Relaxed structures from a DFT study of these cases:
- C on Si's site with added H near the interface of HfO2 on Si(001)
- C on Si's site near the interface of HfO2 on Si(001)

They can include metastable forms and reference structures, such as a clean host or a free molecule. Learned potentials proposed many of the starting structures, and made any amorphous part.

A periodic cell (CH5Hf39O90Si103, charge +1), relaxed in r2SCAN:
238
Lattice="10.8885 0 0 0 10.8885 0 -0.3885 -0.5417 31.6355" pbc="T T T"
O 1.302 9.322 0.156
O 1.184 4.131 0.27
Si 7.625 8.368 0.377
Si 0.149 10.468 0.4
Si 5.344 10.698 0.419
Si 2.403 3.061 0.531
Si 10.863 5.174 0.648
Si 7.428 3.161 0.732
Si 5.815 4.957 0.72
Si 2.372 8.199 0.682
Si 1.229 1.299 1.669
Si 9.31 9.463 1.689
Si 6.516 1.32 1.841
Si 9.291 4.008 1.911
Si 3.964 4.087 1.93
Si 6.681 6.779 1.889
Si 3.911 9.483 1.867
Si 1.127 6.728 1.973
Si 7.993 -0.039 3.106
Si 10.712 2.583 3.132
Si 2.536 -0.004 3.168
Si 5.264 8.105 3.217
Si 10.609 8.133 3.2
Si 5.201 2.637 3.291
Si 2.572 5.42 3.273
Si 8.037 5.45 3.285
Si 9.339 1.286 4.531
Si 1.172 3.991 4.524
Si 1.141 9.505 4.516
Si 6.644 9.494 4.521
Si 3.851 1.288 4.632
Si 6.619 4.047 4.574
Si 3.898 6.785 4.618
Si 9.362 6.781 4.652
Si 5.267 -0.075 5.921
Si 10.678 -0.055 5.916
Si 7.996 2.668 5.906
Si 10.739 5.372 5.923
Si 2.502 8.145 5.915
Si 7.962 8.145 5.939
Si 2.494 2.668 5.955
Si 5.255 5.4 5.951
Si 1.125 1.307 7.301
Si 6.62 1.308 7.274
Si 3.883 4.029 7.297
Si 9.362 4.026 7.279
Si 1.184 6.748 7.295
Si 6.611 6.784 7.301
Si 3.888 9.463 7.286
Si 9.329 9.483 7.302
Si 2.518 -0.056 8.613
Si 5.252 2.659 8.642
Si 7.997 5.408 8.606
Si 10.688 8.106 8.642
Si 7.963 -0.048 8.659
Si 10.687 2.675 8.69
Si 2.542 5.392 8.668
Si 5.229 8.106 8.682
Si 3.858 1.29 9.987
Si 9.296 1.318 10.037
Si 1.204 4.022 10.048
Si 6.633 4.059 9.952
Si 9.337 6.741 10.009
Si 1.177 9.47 9.982
Si 6.582 9.499 10.034
Si 3.899 6.715 10.062
Si 10.715 -0.041 11.329
Si 7.925 8.08 11.345
Si 5.189 -0.027 11.398
Si 2.574 2.643 11.421
Si 7.918 2.715 11.368
Si 5.274 5.309 11.398
Si 10.722 5.393 11.372
Si 2.526 8.115 11.36
Si 9.299 9.492 12.595
Si 6.383 1.528 12.735
Si 9.356 4.026 12.713
Si 1.235 6.719 12.727
Si 1.168 1.294 12.756
Si 4.086 3.823 12.839
Si 6.583 6.708 12.754
Si 3.848 9.458 12.766
Si 7.89 0.082 13.798
C 5.231 2.637 13.961
Si 10.656 8.12 13.973
Si 2.572 0.01 14.149
Si -0.16 2.705 14.114
Si 2.674 5.295 14.071
Si 7.954 5.314 14.085
Si 5.207 8.07 14.12
Si 6.501 3.613 15.045
Si 6.653 9.576 15.15
Si 9.234 1.294 15.27
Si 4.134 1.516 15.27
Si 9.376 6.713 15.421
Si 1.116 9.455 15.417
Si 1.242 4.076 15.476
Si 3.806 6.761 15.577
H 5.751 4.604 16.07
Si 8.063 8.33 16.457
Si 10.304 10.588 16.549
Si 5.503 0.05 16.648
Si 7.597 2.262 16.641
Si 1.898 7.629 16.646
Si 2.865 2.922 16.749
Si 0.282 5.85 16.694
Si 4.786 5.35 17.235
O 9.17 9.458 17.182
O 6.634 1.088 17.304
O 6.907 7.685 17.362
O 3.872 4.023 17.574
H 8.088 3.16 17.719
O 4.825 10.034 17.839
O 10.552 0.429 18
O 2.285 2.068 18
H 2.158 7.987 18.058
O -0.014 5.408 18.215
O 5.608 5.772 18.533
Hf 5.964 8.055 19.105
Hf 9.241 10.248 19.303
Hf 1.007 1.417 19.411
O 7.734 8.997 19.409
O 1.656 10.303 19.513
O 3.893 7.935 19.564
Hf 3.663 10.066 19.647
O 10.587 2.858 19.74
O 8.579 6.152 19.84
O 8.101 0.924 19.86
O 4.357 1.11 19.936
O 6.02 3.05 20.035
Hf 10.127 4.87 19.971
Hf 4.004 3.205 20.294
O 10.126 8.755 20.298
O 2.526 4.595 20.469
Hf 6.868 4.958 20.501
O 5.504 9.745 20.531
O 8.538 3.788 20.687
O 6.532 7.129 20.746
O 10.503 0.398 20.758
Hf 6.273 0.892 20.767
O 2.12 2.031 21.001
O 4.85 5.082 21.1
Hf 3.342 6.652 21.145
Hf 8.409 7.874 21.176
Hf 9.228 2.011 21.384
O 0.374 5.308 21.53
Hf 0.873 9.605 21.463
O 1.54 7.672 21.578
O 2.956 10.106 21.594
O 7.617 9.927 21.874
O 7.322 1.941 22.185
O 4.087 2.889 22.282
Hf 1.671 3.841 22.275
O 4.435 7.713 22.317
O 9.158 6.37 22.407
O -0.203 2.849 22.536
O 6.937 4.944 22.524
O 5.251 0.455 22.623
Hf 3.205 0.865 22.746
O 10.194 8.764 22.838
Hf 5.713 9.144 22.774
O 3.048 5.466 22.934
Hf 0.179 6.793 23
O 1.1 -0.21 23.24
O 7.441 7.994 23.237
Hf 5.036 4.564 23.262
O 9.257 0.789 23.374
O 2.051 2.286 23.651
Hf 8.637 9.786 23.718
Hf 7.87 6.042 24.031
Hf 0.228 1.508 24.084
Hf 6.794 1.517 24.105
O 0.876 5.067 24.055
O 1.65 7.757 24.34
O 6.009 3.279 24.434
O 6.699 10.385 24.43
O 3.322 -0.24 24.481
O 5.758 6.032 24.515
O 9.951 6.685 24.834
O 4.998 8.62 24.75
Hf 2.628 6.023 24.959
O 3.689 4.276 25.094
O 8.568 4.449 25.219
Hf 1.672 9.598 25.276
O 0.278 2.889 25.535
O 5.135 1.356 25.586
O 8.888 9.643 25.7
O 0.744 0.427 25.783
O 8.02 1.541 25.753
Hf 10.539 4.829 25.773
O 7.675 7.08 25.844
Hf 4.794 10.298 25.907
Hf 5.699 7.285 26.11
Hf 4.409 3.023 26.414
O 3.68 6.868 26.485
O 1.431 5.693 26.554
Hf 9.436 7.797 26.579
O 0.37 8.736 26.73
O 3.066 9.521 26.786
Hf 7.821 3.312 26.851
O 5.964 4.217 26.904
O 6.242 9.219 27.051
Hf 8.033 -0.118 27.314
O 2.534 2.719 27.34
Hf 0.503 1.852 27.36
O 9.801 3.408 27.354
O 9.912 6.017 27.512
O 4.516 0.34 27.944
O 9.84 0.524 27.862
O 7.109 1.712 28.006
Hf 2.373 6.701 28.135
O 6.145 6.751 28.113
O 8.919 8.927 28.213
O 1.453 0.248 28.549
O 7.85 4.335 28.746
O 3.707 5.306 28.669
Hf -0.051 9.749 28.7
O 4.758 2.966 28.763
Hf 3.139 9.96 28.824
Hf 5.885 4.908 28.891
Hf 10.121 4.649 29.023
O 1.654 8.494 29.007
O 0.558 3.001 29.088
O 6.952 -0.431 29.194
Hf 2.534 3.642 29.158
O 1.231 5.394 29.186
O 4.37 8.431 29.212
Hf 6.36 8.494 29.187
Hf 5.66 1.182 29.283
O 7.477 7.349 30.484
O 10.213 10.257 30.52
O 4.42 -0.046 30.631
O 2.79 2.437 30.738
O 5.352 4.856 30.8
H 7.242 2.276 30.884
O 9.781 5.126 30.914
H 2.636 6.977 31.163
O 6.073 9.008 31.566

A periodic cell (CH5Hf39O90Si103, charge +1), relaxed in r2SCAN:
238
Lattice="10.8885 0 0 0 10.8885 0 -0.3885 -0.5417 31.6355" pbc="T T T"
O 1.344 9.326 0.175
O 1.205 4.129 0.294
Si 7.648 8.373 0.391
Si 0.176 10.46 0.405
Si 5.377 10.708 0.439
Si 2.423 3.058 0.548
Si 5.846 4.954 0.728
Si -0.008 5.171 0.659
Si 2.408 8.2 0.706
Si 7.462 3.158 0.757
Si 1.251 1.296 1.687
Si 9.341 9.461 1.708
Si 6.547 1.323 1.873
Si 9.318 4.011 1.944
Si 3.994 4.084 1.943
Si 6.708 6.778 1.904
Si 3.944 9.488 1.892
Si 1.151 6.727 1.987
Si 8.026 -0.04 3.133
Si 2.562 -0.003 3.193
Si 10.743 2.584 3.162
Si 5.295 8.104 3.243
Si 10.64 8.133 3.224
Si 5.229 2.642 3.318
Si 2.601 5.419 3.289
Si 8.061 5.456 3.313
Si 1.169 9.505 4.547
Si 9.369 1.286 4.562
Si 1.209 3.992 4.555
Si 6.646 4.049 4.608
Si 3.926 6.782 4.644
Si 6.677 9.491 4.551
Si 3.881 1.29 4.659
Si 9.391 6.785 4.682
Si 8.026 2.669 5.941
Si 2.534 8.146 5.946
Si 5.301 -0.072 5.95
Si 10.706 -0.054 5.954
Si 2.535 2.671 5.995
Si 5.282 5.398 5.992
Si 10.771 5.373 5.953
Si 7.994 8.147 5.981
Si 1.157 1.315 7.334
Si 6.647 1.312 7.313
Si 9.391 4.03 7.311
Si 1.212 6.753 7.329
Si 6.637 6.782 7.341
Si 3.921 9.469 7.314
Si 9.352 9.492 7.348
Si 3.917 4.03 7.355
Si 2.559 -0.045 8.647
Si 7.986 -0.037 8.716
Si 5.297 2.653 8.713
Si 10.726 2.691 8.727
Si 2.566 5.397 8.72
Si 8.024 5.396 8.654
Si 5.254 8.108 8.72
Si 10.715 8.11 8.681
Si 3.895 1.28 10.05
Si 6.689 4.045 10.035
Si 9.369 6.733 10.043
Si 1.223 9.47 10.003
Si 9.354 1.322 10.08
Si 1.232 4.027 10.106
Si 3.94 6.712 10.106
Si 6.611 9.486 10.086
Si -0.108 -0.03 11.352
Si 10.739 5.404 11.435
Si 2.551 8.114 11.393
Si 7.953 8.06 11.381
Si 5.213 -0.078 11.482
Si 2.616 2.666 11.49
Si 8.046 2.719 11.477
Si 5.305 5.315 11.473
H 5.358 2.63 11.665
Si 9.33 9.51 12.575
Si 6.135 1.81 12.695
Si 1.182 1.333 12.8
Si 9.369 4.09 12.837
Si 6.602 6.73 12.818
Si 1.242 6.753 12.767
Si 3.834 9.467 12.823
Si 4.073 3.891 12.944
Si 7.937 0.092 13.767
Si 10.663 8.168 13.998
Si 2.669 5.384 14.148
Si 2.579 0.055 14.199
Si -0.121 2.755 14.184
C 5.179 2.768 14.172
Si 7.896 5.325 14.219
Si 5.172 8.064 14.161
Si 6.569 9.682 15.075
Si 9.177 1.388 15.257
Si 4.095 1.592 15.354
Si 6.319 3.856 15.402
Si 9.372 6.767 15.422
Si 1.119 9.494 15.437
Si 1.253 4.143 15.553
Si 3.87 6.755 15.693
Si 8.049 8.425 16.394
Si 10.274 -0.238 16.525
Si 5.473 0.117 16.67
Si 7.573 2.338 16.703
Si 0.278 5.927 16.744
Si 1.93 7.682 16.692
Si 2.885 3.009 16.856
Si 5.085 5.181 17.083
O 9.126 9.53 17.139
O 6.821 7.844 17.23
O 6.638 1.107 17.324
O 3.947 4.058 17.641
H 8.226 3.061 17.826
O 4.785 10.065 17.816
O 10.525 0.466 17.985
O 2.325 2.188 18.141
H 2.085 8.101 18.101
O -0.02 5.463 18.255
O 5.816 5.731 18.441
Hf 5.962 8.008 19.066
Hf 9.216 10.243 19.294
Hf 0.984 1.408 19.429
O 7.735 8.953 19.369
O 3.905 7.897 19.531
O 1.638 10.3 19.499
Hf 3.651 10.033 19.632
O 10.566 2.852 19.747
O 8.572 6.146 19.823
O 8.076 0.905 19.856
O 4.313 1.082 19.937
O 5.984 3.011 20.009
Hf 10.112 4.862 19.986
Hf 3.952 3.187 20.208
O 10.115 8.748 20.275
Hf 6.839 4.946 20.425
O 2.478 4.564 20.464
O 5.5 9.726 20.497
Hf 6.237 0.902 20.746
O 8.506 3.775 20.664
O 6.521 7.114 20.727
O 10.476 0.384 20.754
O 2.081 1.992 21.024
O 4.818 5.067 21.011
Hf 3.324 6.624 21.115
Hf 8.401 7.85 21.16
Hf 9.206 2.003 21.376
Hf 0.856 9.582 21.449
O 0.361 5.283 21.545
O 1.52 7.65 21.557
O 2.94 10.077 21.581
O 7.617 9.883 21.85
O 7.303 1.93 22.169
O 4.051 2.886 22.229
Hf 1.669 3.812 22.276
O 4.42 7.689 22.285
O 9.146 6.343 22.394
O -0.221 2.826 22.538
O 6.9 4.945 22.476
O 5.238 0.437 22.599
Hf 3.196 0.853 22.715
Hf 5.703 9.115 22.739
O 10.177 8.735 22.818
O 3.047 5.45 22.912
Hf 0.168 6.77 22.994
O 1.078 -0.244 23.235
Hf 5.024 4.537 23.211
O 7.423 7.963 23.227
O 9.227 0.769 23.373
O 2.043 2.252 23.654
Hf 8.621 9.757 23.702
Hf 7.845 6.008 24.005
Hf 0.214 1.48 24.075
Hf 6.795 1.496 24.091
O 0.877 5.042 24.051
O 1.644 7.734 24.328
O 5.985 3.251 24.39
O 6.682 10.362 24.403
O 3.315 -0.26 24.463
O 5.737 5.997 24.5
O 4.99 8.589 24.729
O 9.943 6.657 24.824
Hf 2.628 5.997 24.942
O 3.67 4.243 25.074
O 8.555 4.42 25.203
Hf 1.668 9.579 25.255
O 0.263 2.861 25.528
O 5.139 1.334 25.579
O 8.008 1.52 25.749
O 8.874 9.617 25.687
O 0.739 0.403 25.778
Hf 10.527 4.803 25.76
O 7.664 7.044 25.828
Hf 4.796 10.272 25.879
Hf 5.691 7.257 26.092
Hf 4.396 2.998 26.392
O 1.423 5.663 26.538
O 3.674 6.835 26.481
Hf 9.424 7.771 26.563
O 0.362 8.711 26.721
Hf 7.814 3.292 26.849
O 3.069 9.491 26.77
O 5.952 4.188 26.891
O 6.239 9.197 27.033
Hf 8.028 -0.135 27.304
O 2.526 2.695 27.335
Hf 0.498 1.827 27.353
O 9.794 3.385 27.351
O 9.906 5.992 27.504
O 4.512 0.32 27.933
O 9.838 0.494 27.857
O 7.115 1.697 28.008
Hf 2.347 6.663 28.113
O 6.135 6.73 28.107
O 8.91 8.898 28.205
O 1.45 0.218 28.542
O 7.84 4.321 28.739
O 3.692 5.287 28.678
Hf -0.054 9.72 28.687
O 4.749 2.947 28.763
Hf 3.14 9.928 28.795
Hf 5.868 4.885 28.883
Hf 10.108 4.624 29.019
O 1.66 8.459 28.99
O 0.549 2.971 29.088
O 6.955 -0.449 29.179
Hf 2.525 3.614 29.155
O 1.216 5.363 29.179
O 4.405 8.452 29.246
Hf 6.386 8.475 29.174
Hf 5.652 1.161 29.271
O 7.497 7.352 30.498
O 10.233 10.222 30.522
O 4.46 -0.024 30.661
O 2.792 2.429 30.748
O 5.381 4.841 30.805
H 7.287 2.265 30.916
O 9.79 5.098 30.921
H 2.671 6.976 31.188
O 6.108 9.019 31.598

A periodic cell (CH5Hf39O90Si103, charge +1), relaxed in r2SCAN:
238
Lattice="10.8885 0 0 0 10.8885 0 -0.3885 -0.5417 31.6355" pbc="T T T"
O 1.294 9.316 0.162
O 1.171 4.121 0.281
Si 7.619 8.366 0.385
Si 0.144 10.466 0.398
Si 5.338 10.694 0.419
Si 2.396 3.059 0.536
Si 10.855 5.172 0.649
Si 7.42 3.159 0.74
Si 5.81 4.957 0.722
Si 2.366 8.195 0.687
Si 1.219 1.297 1.675
Si 9.303 9.466 1.693
Si 6.503 1.319 1.845
Si 9.28 4.011 1.919
Si 3.956 4.088 1.933
Si 6.672 6.778 1.896
Si 3.902 9.483 1.871
Si 1.118 6.726 1.977
Si 7.981 -0.039 3.109
Si 10.7 2.583 3.137
Si 2.525 -0.006 3.173
Si 5.253 8.105 3.223
Si 10.598 8.133 3.202
Si 5.186 2.635 3.294
Si 2.56 5.417 3.277
Si 8.025 5.451 3.295
Si 9.323 1.287 4.535
Si 1.159 3.992 4.531
Si 1.128 9.504 4.521
Si 6.632 9.496 4.527
Si 3.836 1.289 4.638
Si 6.601 4.045 4.579
Si 3.885 6.785 4.622
Si 9.351 6.786 4.659
Si 5.252 -0.074 5.927
Si 10.66 -0.056 5.919
Si 7.977 2.667 5.911
Si 10.725 5.375 5.929
Si 2.486 8.143 5.918
Si 7.948 8.149 5.948
Si 2.478 2.668 5.962
Si 5.237 5.397 5.957
Si 1.102 1.31 7.303
Si 6.598 1.31 7.284
Si 3.862 4.03 7.308
Si 9.34 4.032 7.278
Si 1.169 6.751 7.305
Si 6.598 6.779 7.3
Si 3.873 9.46 7.286
Si 9.312 9.489 7.314
Si 2.495 -0.06 8.606
Si 7.981 5.41 8.615
Si 7.943 -0.041 8.672
Si 5.234 2.666 8.654
Si 10.654 2.677 8.686
Si 2.519 5.392 8.684
Si 5.212 8.094 8.677
Si 10.671 8.108 8.654
Si 3.83 1.288 9.978
Si 1.154 4.027 10.048
Si 6.619 4.069 9.969
Si 9.32 6.742 10.023
Si 1.161 9.476 9.987
Si 6.562 9.483 10.026
Si 9.266 1.339 10.052
Si 3.893 6.71 10.073
Si 10.688 -0.028 11.324
Si 5.156 -0.054 11.367
Si 2.516 2.631 11.394
Si 7.886 2.732 11.405
Si 5.262 5.306 11.428
Si 10.686 5.392 11.405
Si 2.513 8.111 11.356
Si 7.908 8.078 11.355
Si 9.283 9.507 12.596
Si 6.327 1.492 12.702
Si 1.238 6.716 12.732
Si 1.125 1.301 12.761
Si 4.011 3.801 12.805
Si 9.322 4.037 12.783
Si 6.559 6.737 12.791
Si 3.825 9.458 12.762
Si 7.863 0.095 13.788
C 5.069 2.496 13.85
Si 10.691 8.166 13.954
Si 2.524 -0.006 14.132
Si 2.689 5.311 14.089
Si 5.181 8.1 14.142
Si -0.159 2.727 14.157
Si 8.012 5.447 14.156
H 5.738 3.179 14.482
Si 4.051 1.482 15.233
Si 6.641 9.611 15.165
Si 9.196 1.316 15.261
Si 9.456 6.819 15.449
Si 1.127 9.455 15.434
Si 1.268 4.098 15.51
Si 3.894 6.718 15.618
Si 6.867 4.319 15.864
Si 10.304 -0.269 16.54
Si 8.063 8.376 16.463
Si 5.477 0.127 16.621
Si 1.97 7.631 16.649
Si 0.328 5.884 16.72
Si 7.727 2.317 16.802
Si 2.935 2.966 16.769
O 6.555 1.24 17.246
Si 5.086 5.281 17.156
O 9.161 9.506 17.19
O 6.917 7.69 17.351
O 4.038 4.016 17.494
O 4.789 10.131 17.813
O 10.578 0.454 17.989
H 8.447 2.801 18.006
O 2.376 2.166 18.075
H 2.191 8.028 18.056
O 0.002 5.43 18.23
O 5.678 5.784 18.589
Hf 6.003 7.996 19.135
Hf 9.27 10.238 19.302
Hf 1.043 1.424 19.405
O 7.775 8.964 19.413
O 1.686 10.314 19.498
O 3.929 7.926 19.562
Hf 3.695 10.052 19.63
O 10.614 2.857 19.744
O 8.596 6.147 19.839
O 8.114 0.901 19.855
O 4.373 1.098 19.977
O 6.042 3.041 20.025
Hf 10.145 4.866 19.98
Hf 4.025 3.193 20.269
O 10.169 8.746 20.282
O 2.548 4.581 20.465
Hf 6.886 4.951 20.501
O 5.537 9.73 20.513
O 8.557 3.776 20.684
O 10.528 0.393 20.75
Hf 6.29 0.877 20.774
O 6.569 7.127 20.801
O 2.131 2.017 21.013
O 4.87 5.071 21.105
Hf 3.358 6.634 21.137
Hf 8.458 7.871 21.189
Hf 9.253 2 21.382
O 0.403 5.295 21.532
Hf 0.901 9.597 21.453
O 1.56 7.66 21.574
O 2.973 10.094 21.585
O 7.645 9.905 21.875
O 7.346 1.927 22.185
O 4.107 2.876 22.268
Hf 1.699 3.822 22.272
O 4.445 7.702 22.312
O 9.182 6.342 22.405
O -0.182 2.836 22.538
O 6.957 4.92 22.531
O 5.278 0.43 22.626
Hf 3.234 0.853 22.728
O 10.199 8.739 22.815
Hf 5.743 9.113 22.767
O 3.066 5.453 22.93
Hf 0.203 6.777 23
O 1.11 -0.238 23.242
Hf 5.054 4.546 23.256
O 7.474 7.98 23.256
O 9.278 0.777 23.375
O 2.076 2.264 23.651
Hf 8.659 9.774 23.723
Hf 7.889 6.023 24.03
Hf 0.253 1.492 24.081
Hf 6.816 1.501 24.105
O 0.897 5.051 24.057
O 1.666 7.742 24.339
O 6.02 3.258 24.436
O 6.724 10.369 24.431
O 3.34 -0.257 24.473
O 5.775 6.015 24.513
O 5.023 8.601 24.743
O 9.971 6.67 24.834
Hf 2.648 6.008 24.956
O 3.703 4.259 25.09
O 8.587 4.432 25.22
Hf 1.691 9.586 25.268
O 0.296 2.873 25.534
O 5.154 1.336 25.585
O 8.908 9.625 25.703
O 0.764 0.413 25.784
O 8.038 1.525 25.755
Hf 10.558 4.813 25.771
O 7.694 7.053 25.853
Hf 4.812 10.279 25.897
Hf 5.719 7.267 26.108
Hf 4.426 3.005 26.404
O 3.699 6.854 26.484
O 1.45 5.677 26.553
Hf 9.455 7.779 26.579
O 0.389 8.722 26.73
O 3.084 9.504 26.781
Hf 7.838 3.296 26.851
O 5.978 4.197 26.906
O 6.258 9.2 27.05
Hf 8.05 -0.135 27.315
O 2.553 2.702 27.338
Hf 0.52 1.837 27.358
O 9.818 3.392 27.355
O 9.934 6 27.513
O 4.534 0.323 27.939
O 9.857 0.507 27.86
O 7.127 1.696 28.009
Hf 2.389 6.687 28.131
O 6.159 6.733 28.115
O 8.937 8.91 28.214
O 1.468 0.233 28.55
O 7.865 4.32 28.746
O 3.723 5.292 28.666
Hf -0.036 9.733 28.698
O 4.772 2.95 28.772
Hf 3.153 9.946 28.815
Hf 5.899 4.891 28.892
Hf 10.139 4.633 29.022
O 1.669 8.479 29.008
O 0.576 2.986 29.087
O 6.966 -0.45 29.196
Hf 2.553 3.628 29.154
O 1.249 5.379 29.188
O 4.383 8.417 29.215
Hf 6.369 8.478 29.183
Hf 5.675 1.165 29.279
O 7.479 7.343 30.496
O 10.218 10.252 30.516
O 4.424 -0.054 30.628
O 2.79 2.436 30.748
O 5.358 4.852 30.802
H 7.241 2.274 30.894
O 9.783 5.12 30.911
H 2.633 6.972 31.171
O 6.07 9.003 31.576

A periodic cell (CH5Hf39O90Si103, charge +2, net moment 1 μB), relaxed in r2SCAN:
238
Lattice="10.8885 0 0 0 10.8885 0 -0.3885 -0.5417 31.6355" pbc="T T T"
O 1.306 9.303 0.171
O 1.173 4.104 0.296
Si 7.631 8.36 0.384
Si 0.151 10.449 0.392
Si 5.354 10.692 0.418
Si 2.403 3.046 0.529
Si 10.858 5.158 0.646
Si 7.432 3.148 0.738
Si 5.819 4.942 0.719
Si 2.381 8.18 0.679
Si 1.229 1.281 1.666
Si 9.316 9.451 1.693
Si 6.517 1.309 1.848
Si 9.287 3.998 1.921
Si 3.966 4.072 1.928
Si 6.682 6.765 1.892
Si 3.916 9.472 1.864
Si 1.129 6.712 1.97
Si 10.714 2.567 3.132
Si 7.993 10.834 3.11
Si 2.534 -0.022 3.167
Si 5.263 8.09 3.22
Si 10.611 8.118 3.199
Si 5.196 2.622 3.292
Si 2.571 5.402 3.271
Si 8.032 5.437 3.295
Si 9.329 1.278 4.526
Si 1.163 3.983 4.52
Si 1.134 9.495 4.513
Si 6.636 9.485 4.521
Si 3.839 1.28 4.628
Si 6.602 4.035 4.572
Si 3.888 6.776 4.613
Si 9.355 6.778 4.651
Si 5.257 -0.085 5.926
Si 10.667 -0.068 5.921
Si 7.98 2.654 5.909
Si 10.731 5.362 5.928
Si 2.491 8.131 5.918
Si 2.484 2.658 5.962
Si 5.241 5.384 5.955
Si 7.953 8.137 5.952
Si 1.1 1.309 7.295
Si 6.597 1.305 7.275
Si 3.858 4.028 7.301
Si 9.333 4.027 7.264
Si 1.165 6.746 7.296
Si 6.594 6.767 7.291
Si 3.874 9.455 7.277
Si 9.31 9.487 7.309
Si 2.497 -0.066 8.609
Si 7.98 5.399 8.624
Si 7.941 -0.047 8.681
Si 5.235 2.66 8.656
Si 10.648 2.674 8.687
Si 2.515 5.385 8.691
Si 5.213 8.082 8.675
Si 10.67 8.1 8.66
Si 3.822 1.292 9.968
Si 9.255 1.348 10.048
Si 1.134 4.03 10.04
Si 6.608 4.066 9.968
Si 9.313 6.74 10.023
Si 1.153 9.477 9.981
Si 6.557 9.468 10.017
Si 3.89 6.707 10.066
Si 10.683 -0.026 11.328
Si 5.155 -0.069 11.362
Si 2.502 2.638 11.39
Si 7.877 2.728 11.426
Si 5.255 5.304 11.438
Si 10.672 5.39 11.43
Si 2.505 8.108 11.361
Si 7.9 8.07 11.377
Si 9.281 9.509 12.593
Si 6.298 1.482 12.68
Si 1.23 6.721 12.737
Si 1.121 1.308 12.754
Si 3.995 3.795 12.787
Si 9.296 4.049 12.803
Si 6.567 6.712 12.803
Si 3.814 9.461 12.755
Si 7.865 0.1 13.794
C 5.051 2.48 13.813
Si 10.702 8.195 13.965
Si 2.69 5.322 14.094
Si 2.527 0.005 14.156
Si -0.168 2.721 14.171
Si 7.989 5.43 14.23
Si 5.168 8.087 14.151
H 5.713 3.138 14.42
Si 6.607 9.623 15.139
Si 4.052 1.506 15.195
Si 9.175 1.334 15.275
Si 9.448 6.838 15.398
Si 1.132 9.469 15.442
Si 1.263 4.104 15.495
Si 3.901 6.704 15.635
Si 6.92 4.344 16.009
Si 10.295 -0.256 16.544
Si 8.047 8.389 16.483
Si 5.464 0.143 16.638
Si 0.315 5.908 16.724
Si 1.98 7.644 16.655
Si 2.95 2.984 16.796
Si 7.726 2.323 16.858
Si 5.123 5.279 17.198
O 9.143 9.517 17.177
O 6.56 1.209 17.264
O 6.883 7.719 17.343
O 4.032 4.032 17.53
O 4.724 10.152 17.78
O 10.57 0.451 17.994
O 2.362 2.154 18.057
H 8.492 2.645 18.08
H 2.193 8.036 18.064
O -0.011 5.44 18.221
O 5.639 5.824 18.647
Hf 6 7.979 19.175
Hf 9.268 10.236 19.313
Hf 1.04 1.425 19.417
O 7.787 8.943 19.413
O 1.679 10.313 19.496
O 3.921 7.935 19.572
Hf 3.686 10.052 19.632
O 10.613 2.859 19.744
O 8.582 6.143 19.84
O 8.11 0.888 19.875
O 4.376 1.098 19.975
O 6.048 3.048 20.021
Hf 10.132 4.864 19.982
Hf 4.035 3.194 20.294
O 10.177 8.743 20.279
O 2.554 4.579 20.474
Hf 6.887 4.948 20.526
O 5.544 9.728 20.489
O 8.558 3.773 20.702
O 10.529 0.393 20.755
Hf 6.284 0.867 20.783
O 6.572 7.133 20.848
O 2.136 2.019 21.014
O 4.873 5.064 21.135
Hf 3.353 6.626 21.145
Hf 8.47 7.874 21.205
Hf 9.246 1.994 21.396
O 0.397 5.289 21.527
Hf 0.899 9.589 21.456
O 1.557 7.652 21.58
O 2.968 10.093 21.583
O 7.646 9.889 21.878
O 7.335 1.922 22.195
O 4.127 2.853 22.284
Hf 1.688 3.818 22.275
O 4.431 7.705 22.319
O 9.177 6.329 22.406
O -0.184 2.831 22.543
O 5.275 0.401 22.628
O 6.959 4.898 22.552
Hf 3.234 0.839 22.74
O 10.19 8.728 22.807
Hf 5.748 9.092 22.777
O 3.062 5.445 22.936
Hf 0.197 6.769 23.003
O 1.105 -0.251 23.249
Hf 5.051 4.534 23.274
O 7.484 7.976 23.279
O 9.279 0.772 23.371
O 2.074 2.256 23.649
Hf 8.659 9.771 23.731
Hf 7.887 6.016 24.036
Hf 0.253 1.483 24.084
Hf 6.808 1.495 24.113
O 0.891 5.042 24.055
O 1.657 7.733 24.343
O 6.729 10.364 24.44
O 3.335 -0.273 24.479
O 6.024 3.256 24.472
O 5.769 6.013 24.515
O 5.027 8.593 24.746
O 9.966 6.663 24.836
Hf 2.643 6.001 24.957
O 3.698 4.251 25.092
O 8.587 4.423 25.219
Hf 1.687 9.575 25.273
O 0.297 2.863 25.538
O 5.142 1.324 25.575
O 8.917 9.615 25.708
O 0.759 0.4 25.788
O 8.04 1.518 25.753
Hf 10.554 4.8 25.77
O 7.689 7.034 25.868
Hf 4.812 10.27 25.899
Hf 5.714 7.256 26.114
Hf 4.428 2.998 26.402
O 3.692 6.845 26.487
O 1.444 5.662 26.551
Hf 9.448 7.765 26.583
O 0.39 8.705 26.746
Hf 7.83 3.294 26.844
O 3.086 9.489 26.785
O 5.97 4.202 26.912
O 6.262 9.196 27.052
Hf 8.049 -0.137 27.311
O 2.55 2.695 27.336
Hf 0.518 1.827 27.361
O 9.809 3.378 27.356
O 9.932 5.986 27.514
O 4.529 0.321 27.936
O 9.855 0.496 27.864
O 7.117 1.694 27.997
Hf 2.368 6.672 28.125
O 6.152 6.731 28.122
O 8.929 8.898 28.218
O 1.467 0.222 28.553
O 7.859 4.314 28.747
O 3.712 5.293 28.674
Hf -0.035 9.721 28.69
O 4.767 2.949 28.773
Hf 3.155 9.933 28.81
Hf 5.894 4.889 28.89
Hf 10.127 4.618 29.018
O 1.678 8.467 29.016
O 0.572 2.976 29.09
Hf 2.55 3.621 29.148
O 6.972 -0.444 29.197
O 1.237 5.367 29.191
O 4.414 8.444 29.245
Hf 6.394 8.48 29.175
Hf 5.67 1.162 29.27
O 7.492 7.337 30.5
O 10.218 10.231 30.517
O 4.439 -0.038 30.645
O 2.793 2.429 30.746
O 5.356 4.844 30.806
H 7.268 2.262 30.899
O 9.776 5.101 30.916
H 2.648 6.955 31.166
O 6.093 9.006 31.596
